DFT results

Calculations on NbTaV (Imma) (+1.5% shear strain between [100] and [001]) with PBEsol yield a D(E) averaged from about 0.2 eV below to about 0.2 eV above EF of 1.260 states/eV per atom, a strain energy of 0.622 meV per atom and a shear stress of 0.776 GPa.
Calculations on Sc2SbBi (P63/mmc) (+1.5% biaxial strain in the (0001) plane, other dimensions held) with WC yield a D(E) averaged from about 0.2 eV below to about 0.2 eV above EF of 0.235 states/eV per atom.
With PBEsol+SOC, we obtain for LaYGaAl (No. 216) a D(E) averaged from about 0.2 eV below to about 0.2 eV above EF of 0.429 states/eV per atom and an average Fermi velocity of 4.726 10⁵ m/s.
With rev-vdW-DF2, we obtain for L12 Pt3Sn (+2% equibiaxial strain in (001), other strain components zero) a D(E) averaged from about 0.2 eV below to about 0.2 eV above EF of 0.335 states/eV per atom, an average Fermi velocity of 2.854 10⁵ m/s, a strain energy of 16.92 meV per atom and an average of the two in-plane principal stresses (tension taken as positive) of 7.594 GPa.
With optB88-vdW, we obtain for Ta2Si3C4Ge (No. 119) (biaxially strained by -3% in the (110) plane) a D(E) averaged from about 0.2 eV below to about 0.2 eV above EF of 0.557 states/eV per atom.
Calculations on NbVC (Cmmm) with PBEsol yield a D(E) averaged from about 0.2 eV below to about 0.2 eV above EF of 0.629 states/eV per atom, a direction-averaged Drude plasma frequency of 3.543 eV and a direction-averaged ρλ of 13.58 10⁻¹⁶ Ω m².
Calculations on Ba2Au2Zn (Immm) with HSE03 yield a D(E) averaged from about 0.2 eV below to about 0.2 eV above EF of 0.413 states/eV per atom.
Calculations on cubic zirconium(III) nitride (strained +4.5% in shear between [001] and [110]) with WC yield a D(E) averaged from about 0.2 eV below to about 0.2 eV above EF of 0.328 states/eV per atom and an average Fermi velocity of 9.984 10⁵ m/s.
With HSE06, we obtain for ScCu4Al (No. 216) a D(E) averaged from about 0.2 eV below to about 0.2 eV above EF of 0.101 states/eV per atom, a G_VRH of 62.60 GPa, a modulus of elasticity (Hill average) of 159.5 GPa, an elastic stiffness coefficient c11 of 183.8 GPa, an elastic stiffness coefficient c12 of 84.81 GPa and an elastic stiffness coefficient c44 of 73.24 GPa.
Calculations on InAu2Bi (No. 6) (under 2 GPa) with PBEsol yield a D(E) averaged from about 0.2 eV below to about 0.2 eV above EF of 0.388 states/eV per atom and an average Fermi velocity of 9.500 10⁵ m/s.
With PBEsol, we obtain for LaPd4Zn2 (No. 139) a D(E) averaged from about 0.2 eV below to about 0.2 eV above EF of 0.400 states/eV per atom, a G_VRH of 31.28 GPa, a modulus of elasticity (Hill average) of 86.95 GPa, an elastic stiffness coefficient c11 of 174.6 GPa, an elastic stiffness coefficient c12 of 136.2 GPa and an elastic stiffness coefficient c13 of 91.90 GPa.
Calculations on MgHg2S3 (No. 71) with TASK yield a D(E) averaged from about 0.2 eV below to about 0.2 eV above EF of 0.191 states/eV per atom.
Calculations on BiTe3 (No. 123) with r²SCAN (remark: doubtful) yield a D(E) averaged from about 0.2 eV below to about 0.2 eV above EF of 0.551 states/eV per atom.
Calculations on WC-type tantalum(IV) carbide with LDA yield a D(E) averaged from about 0.2 eV below to about 0.2 eV above EF of 0.788 states/eV per atom and an average Fermi velocity of 3.823 10⁵ m/s.
With HSE06, we obtain for Al3Cu2 (No. 139) (under 4 GPa) a D(E) averaged from about 0.2 eV below to about 0.2 eV above EF of 0.264 states/eV per atom.
With GW (G0W0 from PBE), we obtain for Ti3Si (No. 223) a D(E) averaged from about 0.2 eV below to about 0.2 eV above EF of 1.417 states/eV per atom.
With r²SCAN, we obtain for FeSb2 (I4/mcm) a D(E) averaged from about 0.2 eV below to about 0.2 eV above EF of 0.462 states/eV per atom, a spin polarization near the Fermi level of -25.39 % and a maximum local spin moment of 2.847 Bohr magnetons.
With r²SCAN, we obtain for YNiB2 (No. 38) (+2.25% [100] uniaxial strain) a D(E) averaged from about 0.2 eV below to about 0.2 eV above EF of 0.549 states/eV per atom, an average Fermi velocity of 2.848 10⁵ m/s, a strain energy of 3.651 meV per atom and an axial stress under uniaxial loading (tensile positive) of 3.717 GPa.
With HSEsol, we obtain for Lu4SnN2S (No. 187) a D(E) averaged from about 0.2 eV below to about 0.2 eV above EF of 0.237 states/eV per atom.
Calculations on MoS2 (R-3m) (on the lattice of HfS2) with r2SCAN+rVV10 yield a D(E) averaged from about 0.2 eV below to about 0.2 eV above EF of 0.716 states/eV per atom, an average Fermi velocity of 2.093 10⁵ m/s, a spin polarization near the Fermi level of 99.96 % and a maximum local spin moment of 1.718 Bohr magnetons.
With HSE06, we obtain for Au (gold) (No. 229) a D(E) averaged from about 0.2 eV below to about 0.2 eV above EF of 0.238 states/eV per atom and an average Fermi velocity of 16.50 10⁵ m/s.
Calculations on TaO (tantalum(II) oxide) (No. 166) with SOGGA yield a D(E) averaged from about 0.2 eV below to about 0.2 eV above EF of 0.422 states/eV per atom and an average Fermi velocity of 7.910 10⁵ m/s.
Calculations on Pt3In (No. 139) with PBEsol yield a D(E) averaged from about 0.2 eV below to about 0.2 eV above EF of 0.679 states/eV per atom.
With r²SCAN, we obtain for NiAl4 (No. 166) (keeping the AgAl4 lattice) a D(E) averaged from about 0.2 eV below to about 0.2 eV above EF of 0.392 states/eV per atom.